| compound | symmetry | functional | result |
|---|---|---|---|
| hexagonal SnNi2Mg | P6_3/mmc, No. 194 | r2SCAN | plasma frequency 5.18 eV; rms Fermi velocity 5.74 ×10⁵ m/s; resistivity times mean free path 10.7 ×10⁻¹⁶ Ω m²; lowest plasma frequency 5.11 eV; highest plasma frequency 5.31 eV; resistivity times mean free path along best axis 9.80 ×10⁻¹⁶ Ω m² |
| ScMg3Au2 | Pmc21 | r2SCAN | field gradient Vzz (Sc) 1.88 ×10²¹ V/m²; field gradient's asymmetry (Sc) 0.62; quadrupole coupling size (Sc) 9.99 MHz; highest NQR line (Sc) 2.05 MHz |
| Mg2Rh4AlSi | P4/mmm | r2SCAN | width of hyperbolic range 0.00 eV; mean interband ε2 from 800 to 2500 nm 21 |
| monoclinic RbRhS2O8 | C2/m, No. 12 | r2SCAN | electron density of states mass 7.5 m_e; effective density of conduction states at 300 K 5.1e+20 per cm³; distance to the next conduction band 0.41 eV; hole mass 3.5 m_e; hole density of states mass 10 m_e; effective density of valence states at 300 K 8.2e+20 per cm³ |
| tetragonal SnNi2Sc2 | P4/mbm, No. 127 | r2SCAN | shear modulus 43.8 GPa; Young's modulus 116 GPa; Poisson ratio 0.33; density 6.44 g/cm³; hydrostatic bulk modulus 112 GPa; universal anisotropy index 0.50 |
| tetragonal Sn4Cu3PtSr2 | P-4m2, No. 115 | r2SCAN | formation energy -0.47 eV per atom |
| MnP-type IrSi | - | r2SCAN | bulk over shear modulus 2.39; longitudinal sound speed 5.23 km/s; transverse sound speed 2.71 km/s; mean sound speed 3.03 km/s; Debye temperature 374 K; minimum lattice thermal conductivity 1.0 W/(m K) |
| tetragonal AlWFe2 | P4/mmm, No. 123 | r2SCAN + spin-orbit coupling | orbital moments (spins along c, Fe) 0.092 μB; orbital moments (spins along a, Fe) 0.088 μB |
| monoclinic AuPdLa2 | P2_1/m, No. 11 | r2SCAN | elastic constant (C46) 0.8 GPa |
| K2SrNpS4 | P2/m | r2SCAN+rVV10 | effective density of valence states at 300 K 1e+20 per cm³; distance to the next valence band of its spin 0.15 eV; distance to the valence top of the other spin 0.62 eV |
| Sc6MgAl2 | P42/mnm | r2SCAN | electrons outside the atoms per formula unit 0.34 |
| trigonal Sn2K2Ge2O7 | P-3m1, No. 164 | r2SCAN | hole mass (in the ab plane) 2.7 m_e; hole mass (along c) 1.1 m_e |
| tetragonal Zn2Pt9Fe | P4/mmm, No. 123 | r2SCAN | states at Fermi level with spin-orbit coupling 0.79 per eV per atom; cohesive energy with spin-orbit coupling 4.82 eV/atom |
| tetragonal Al3In4ZnBa2 | P-4m2, No. 115 | r2SCAN | plasma frequency 3.83 eV; rms Fermi velocity 7.08 ×10⁵ m/s; resistivity times mean free path 26.1 ×10⁻¹⁶ Ω m²; lowest plasma frequency 2.32 eV; highest plasma frequency 4.39 eV; resistivity times mean free path along best axis 21.0 ×10⁻¹⁶ Ω m² |
| triclinic Nb2TaTi4Hf2 | P-1, No. 2 | r2SCAN | electrons per atom (filled shells, Hf 5d) 3.1; band centre from the Fermi level (filled shells, Hf 5d) -1.61 eV; electrons per atom (filled shells, Ti 3d) 2.9; band centre from the Fermi level (filled shells, Ti 3d) -1.49 eV; electrons per atom (filled shells, Ta 5d) 4.0; band centre from the Fermi level (filled shells, Ta 5d) -1.71 eV |
| trigonal Sr10P6O24S | P-3, No. 147 | r2SCAN | bulk modulus 78 GPa |